Simulation summary

When MnGa2Br4Cl4 [C2/m] is calculated with r2SCAN+U+rVV10, the mean combined spin moment of each Mn atom and the polarization it induces is 5 Bohr magnetons. We ran r²SCAN on ZrIrPt2 [P4/mmm] and found that its ħω_p is 4.58 eV, its rms band velocity at the Fermi level is 4.34 ×10⁵ m/s, its electrical resistivity times electron MFP is 11.5 ×10⁻¹⁶ Ω m², its minimum plasma frequency is 4.37 eV, its maximum plasma frequency is 4.98 eV and its ρλ product along the best axis is 9.20 ×10⁻¹⁶ Ω m². We ran r2SCAN+U on CrAm2O4 [I4/mmm] and found that its occupation n_2p per O atom is 4.9 and its mean energy of the filled oxygen 2p states measured from the Fermi level is -4.91 eV. When Ag4Au2In [C2/m] is calculated with r²SCAN, the unscreened plasma energy of the conduction electrons is 7.24 eV, the minimum unscreened ħω_p over polarizations is 5.54 eV, the Q_LSP (−ε′/ε″) at 633 nm is 1.1, the solar absorptance of an opaque sample is 23 %, the daylight transmittance of a 10 nm film is 36 % and the hyperbolic window width is 0.00 eV.